DFT results

amorphous Si3N4 surface terminated with 4.3 NH2 and 4.3 NH per nm², etch step (*N)2SiF2 + HF(g) + H2O(g) → (*N)SiF3 + *NH + H2O(g) (HF breaking the Si-N back bond, with H2O as the proton's relay; once the site has reacted with 1 HF), at the Si that starts bonded to F at 1.59, F at 1.60, N at 1.71 and N at 1.73 Å, whose 1.71 Å bond breaks, 1.16 nm² cell; r2SCAN+rVV10 (remark: a proton is already shared or passed in the adsorbed state; one patch of a glass that a learned potential made; one site of one small amorphous model; the surface is metastable, as it has a lower form); ΔE_ZPE, adsorbed reactant to TS: -0.16 eV; ΔE_ZPE (coadsorption of both molecules, before reaction): 0.22 eV
a-InGaZnO (In:Ga:Zn = 3:2:1), O atom (bonded to 1 In and 2 Ga; 3.19 Å from the defect) at an O vacancy holding one H (charge -1; as H on metal; the missing O was bonded to 2 In and 2 Ga; nearest metals Ga at 1.6 Å, In at 2.1 Å, Ga at 2.2 Å, In at 2.8 Å and Zn at 3.4 Å); LAK on r2SCAN geometries (remark: such values missed their lab check; a learned potential made the glass; it may ionize in a larger cell; metals trap two of the electrons, and in HSE06 such forms are almost never as stable as charge +1); nuclear quadrupole coupling constant C_Q of ¹⁷O: 4.26 MHz
triniobium aluminide in Pm-3n, unsupported 1.24-nm-thick nanosheet with (100) faces, made, 9 atomic layers, both faces Al/Nb-terminated; RPBE on rescaled r2SCAN geometries (remark: this method missed its lab check on elements' work functions); workfunction ϕ: 4.04 eV
nickel monoaluminide in Pm-3m, under a constant hydrostatic tension of 2 GPa, in tension along [100], other stresses relaxed, stress and strain counted from the hydrostatic state; DFT (PBEsol); tensile Cauchy stress σ at a strain of 15%: 8.80 GPa; tensile Cauchy stress σ at a strain of 17.5%: 10.1 GPa; tensile Cauchy stress σ at a strain of 20%: 11.2 GPa; tensile Cauchy stress σ at a strain of 22.5%: 12.4 GPa; tensile Cauchy stress σ at a strain of 25%: 14.2 GPa; tensile Cauchy stress σ at a strain of 27.5%: 16.3 GPa
wurtzite AlN in P63mc, Fe on Al's site, net spin 4 μB at charge +1 and 5 μB at charge 0; HSE06 + one-dimensional multiphonon theory (remark: near or past the s-wave limit, so it only shows fast capture; such values missed their lab check badly, and real capture can be far faster); direct MPE hole capture cross section at 300 K (initial charge 0): 3.2e-14 cm²; direct MPE hole capture cross section at 150 K (initial charge 0): 4.8e-14 cm²; direct MPE hole capture cross section at 450 K (initial charge 0): 2.5e-14 cm²; direct multiphonon hole capture coefficient at 300 K for the defect in charge state 0: 3e-07 cm³/s; activation energy of the hole capture cross section near 300 K for charge state 0: -0.02 eV
monoclinic hafnia, defect pair of a C-on-O substitution and a W-on-Hf substitution, charge -2, spin 1, on the O site with 4 Hf at a mean 2.20 Å, about C1 symmetry, nucleus: Hf with 7 O at 2.03 to 2.27 Å, 3.92 Å from the atom with the most spin; DD-PBE0 on HSE06 geometries (remark: hardly checked against measurements for such a metal; the isotropic part lacks core polarization); Hf-177 isotropic HFCC: 6.73 MHz; axial part (A∥ − A_iso)/2 of the ¹⁷⁷Hf hyperfine tensor: -0.19 MHz
h-BN in P63/mmc, Be on B's site next to a vacancy of N, at the measured lattice, charge -1, spin 1/2, about C2v symmetry, nucleus: B with 3 N at 1.40 to 1.46 Å, 2.59 Å from the atom with the most spin, mean of 2 alike; PBEsol on HSE06 geometries; isotropic component of the boron-11 hyperfine interaction: 1.49 MHz; dipolar hyperfine coupling T of ¹¹B (A∥ = a_iso + 2T): 1.55 MHz; e²qQ/h for ¹¹B: 3.40 MHz; site spin magnetisation (Voronoi-cell integration): 0.023 electrons
clean Al(111), C atom (bonded to 3 H and N; one of 4 alike) of intact adsorbed Hf(NEtMe)4, coverage 0.69 per nm²; r2SCAN ΔSCF on r2SCAN+rVV10 geometries (remark: not checked against measurements); core-level C 1s binding-energy shift (relative to C bonded to 3 H and N in gaseous Hf(NEtMe)4, a mean over 4 such atoms, after adding the adsorbate-free surface's work function): -0.92 eV; initial-state part of the C 1s shift (relative to C bonded to 3 H and N in gaseous Hf(NEtMe)4, a mean over 4 such atoms, after adding the adsorbate-free surface's work function): 0.99 eV; final-state (screening) part of the C 1s shift (relative to C bonded to 3 H and N in gaseous Hf(NEtMe)4, a mean over 4 such atoms, after adding the adsorbate-free surface's work function): -1.91 eV
a-ZrO2/a-SiO2 stack, O atom (bonded to 3 Zr at 2.00 to 2.39 Å; 1.6 Å from the defect's centre; 2.0 Å into the amorphous ZrO2 from the interface) at an O vacancy (charge +1; spin moment 1 μB; 2.8 Å into the amorphous ZrO2 from the interface) in a stack; PBEsol ΔSCF on HSE06 geometries (remark: atoms' shifts narrowly missed their lab check; one small model of the interface; includes a wider rearrangement of the stack; atoms move off their sites); ΔEB^initial(O 1s) vs. the same atom without the defect: -0.04 eV; final-state contribution to the O 1s core-level shift relative to the same atom without the defect: -0.22 eV
Ta(110) slab, initially bare, with O surface coverage of 6.5 atoms per square nanometre, 0.92 nm² cell; r2SCAN+rVV10 (remark: this method missed its lab check on level shifts); electronic work function: 4.47 eV; work function change relative to the unmodified surface: -0.47 eV
rutile stannic oxide in P4_2/mnm, Se-on-O substitution, neutral, Se relaxed off the site, 1e20 defects/cm³; HSE06 (partly with r2SCAN force constants) + T-matrix and Boltzmann transport (remark: the same calculation in r2SCAN missed its lab check); κL (⊥ c, 300 K): 28.2 W/m-K; lattice thermal conductivity along the c axis at 300 K: 42.0 W/m-K
a-InGaZnO (In:Ga:Zn = 1:4:1), Ga atom (bonded to 5 O at 1.87 to 2.09 Å), defect-free, quenched sample 5; LAK on r2SCAN geometries (remark: such values missed their lab check; a learned potential made the glass); nuclear quadrupole coupling constant C_Q of ⁷¹Ga: -25.3 MHz